Calculated properties

formula & symmetry & case & method & O K-edge energy at the first inflection point (full core hole) [eV] & O K-edge first-peak energy with a full core hole [eV] & O K-edge XANES first-peak cross section (full core hole) [Mb] & O K-edge XANES main peak position with a full core hole [eV] \\
\hline
In$_2$BaO$_4$ & No. 14 & element: O, hole: whole & r2SCAN, with a whole hole & 531.6 & 532.6 & 0.986 & 532.6 \\